DFT results

DFT-PBEsol predicts that Mg2ScTaO6 [P4/mmm, tetragonal] (remark: without LO-TO splitting) has a highest phonon wavenumber at q = 0 (without LO–TO splitting) of 836 cm-1.
DFT-PBEsol gives W2Ni [I4/mmm, tetragonal] a ΔH_f of 0.3 eV per atom.
DFT-PBE gives Zr4C3N [R-3m] (+1.6% biaxial strain in the (10-10) plane) a DOS within ~0.2 eV of E_F of 0.173 states/eV per atom, an elastic strain energy of 9.838 meV/atom and an average in-plane stress (tensile positive) of 7.589 GPa.
SevenNet-0 (machine-learned potential) gives Ni3In2Bi2 [C2/m, monoclinic] a ΔH_f of -0.1 eV per atom.
In the lab, Ga0.5In0.5As (alloy, F-43m) shows a band gap of 0.81 eV. DFT-r2SCAN predicts that CuPt-ordered GaInAs2 [R3m] (remark: doubtful: the gap is so narrow that the bands may be crossed or inverted) has a theoretical VBM–CBM gap of 0.1 eV.
GW (G₀W₀@PBE) gives Si2N2O [Cmc2_1, orthorhombic] a theoretical VBM–CBM gap of 7.1 eV.
DFT-PBEsol gives Hf4CN3 [C2/m, monoclinic] (started as C2/m (form 1)) a V/N of 12 Å³/atom.
DFT-PBEsol predicts that Zn4S3Te [Cm, monoclinic] has a ΔH_f of -0.7 eV per atom.